Simulation summary

HSE gives TaRh₂Co intermetallic [Ama2, orthorhombic] (remark: without LO-TO splitting) a highest phonon wavenumber at q = 0 (without LO–TO splitting) of 277 cm-1.